First-principles data

bulk AlAs (F-43m) in which Ge substitutes for 6.25% of the As (N_Ge = 1.4×10²¹ cm⁻³), periodic array of neutral dopants, at the undoped r2SCAN lattice, no spin-orbit coupling
functional: TASK on r2SCAN geometries
remark: the same calculation in HSE06 missed its lab check; the mass is rough, as the band is strongly mixed
hole optical effective mass: 0.557 m_0
unscreened plasma frequency: 1.84 eV

Al1 N1, Hf–Ti defect pair (Hf_Al–Ti_Al), in its lowest form at each charge
functional: DFT-r2SCAN
remark: not checked against measurements
lowest principal value of the force dipole tensor at defect charge q = 0 (positive when it dilates the crystal): 13.8 eV
second-largest principal component of the elastic dipole tensor for charge state 0 (positive if the defect expands the lattice): 16.4 eV
highest principal component of the elastic dipole tensor, P_max (charge state 0, positive for expansion of the host): 24.4 eV

β-Si3N4(0001) with 6.0 NH2 and 6.0 NH per nm², band of the antisymmetric Hf-N stretch of NH2 bonded to Hf (2 modes per cell) at the reacting site before the step N-H* + N-Hf(NH2)3* → (N)2Hf(NH2)2* + NH3 (earlier: HfCl4 binds at N-H and loses Cl as HCl, then NH3 replaces the grafted group's Cl with NH2, releasing HCl (three times)), 1.5 nm² cell
functional: DFT-PBEsol
mean length of the bonds involved in the stretch: 2.100 angstrom

diamond (Fd-3m structure) in which arsenic substitutes for 3.12% of the carbon atoms (5.5×10²¹ impurities per cubic centimeter), periodic array of neutral dopants, at the undoped r2SCAN lattice, no spin-orbit coupling
functional: TASK on r2SCAN geometries
remark: the same calculation in HSE06 missed its lab check
calculated host band gap change from the same number of free electrons alone (jellium countercharge, no dopant atoms): -0.037 eV
optical effective mass of the undoped host with the same number of electrons added in a jellium background: 0.435 m_0
unscreened ħω_p (undoped host, same electron count, jellium background): 4.19 eV